First-principles data

Crystal, Space group, Case, Functional, Remark, Result, experiment
NbV2C2 (niobium vanadium carbide), R-3m, "(11-20) surface plane, 6.0 Å thick film", DFT (PBEsol), -, density of states within about 0.2 eV of the Fermi level 0.820 states/eV per atom, -
Ta-Cu compound TaCu, P4/nmm, "(101) surface plane, 10.4 Å thick film", vdW-DF3-opt1, -, density of states within about 0.2 eV of the Fermi level 0.793 states/eV per atom, -
Ta-Ni-Al compound TaNiAl6, C2, -, SevenNet-l3i5 (machine-learned potential), doubtful: it relaxed to a cell whose proportions differ from the given one's by over 8%, volume 15.2 Å³/atom, -
Si2Se, -, "bismuth at the selenium position in a sheet, 1 out of 16", DFT (PBEsol), doubtful, work function 4.63 eV, -
Ga7P4As2Sb, Cm, "neutral Ga vacancy (site 7 of 7), 42-atom cell", r2SCAN+rVV10, "doubtful: the moment doesn't fit the electron count, so bands are partly filled on this k-mesh", net spin moment of the cell 1.625 μB; largest spin moment on one atom 0.259 μB, -
NpPd2Ge2 (neptunium palladium germanide), I4/mmm, "(100) surface plane, 4.1 Å thick film", DFT (PBEsol), -, work function 4.32 eV, -
In2S3, Imm2, -, r2SCAN+rVV10, doubtful: it includes the strain energy of another functional's geometry, energy of formation -0.75 eV/atom, In2S3 (I41/amd): formation enthalpy -355.6 kJ/mol (298 K)
CrIr5, P-62m, "(10-10) surface, 12.2 Å film", DFT (PBEsol), -, work function 5.15 eV, -
BeZn2S3, Imm2, "(010) surface, 16.5 Å film", r2SCAN meta-GGA, -, ionization energy 6.25 eV, -
Zr3TaSe8, -, sheet, DFT (PBEsol), -, density of states within about 0.4 eV of the Fermi level 0.322 states/eV per atom, -
La5P4S, I4/mmm, -, r2SCAN-L, -, computed band gap 0.00 eV, -
TlBC4N4, C2/c, "germanium at the carbon position, 1 out of 16", DFT-LDA, doubtful: it includes the strain energy of another functional's geometry, substitution energy 2.01 eV, -
NaCl-type RuH, -, "titanium at the ruthenium position, 1 out of 16", r2SCAN meta-GGA, -, substitution energy -2.55 eV, -
NbNiSi, Pnma, -, WC, doubtful: it includes the strain energy of another functional's geometry, energy of formation -0.78 eV/atom, -
TaCrAlC (tantalum chromium aluminum carbide), P-6m2, "(11-20) surface plane, 4.5 Å thick film", r2SCAN meta-GGA, doubtful: the cell's symmetry or starting geometry may have kept it from a lower structure, density of states within about 0.2 eV of the Fermi level 0.447 states/eV per atom; spin polarisation near the Fermi level 15.91 %; largest spin moment on one atom 1.252 μB, -
tetragonal perovskite SrRuO3, I4/mcm, -, DFT (PBEsol), -, density of states within about 0.4 eV of the Fermi level 0.581 states/eV per atom; spin polarisation near the Fermi level -15.87 %; largest spin moment on one atom 0.929 μB, "SrRuO3 (perovskite, Pnma): ordered moment 1.4 μB (for Ru, neutron diffraction)"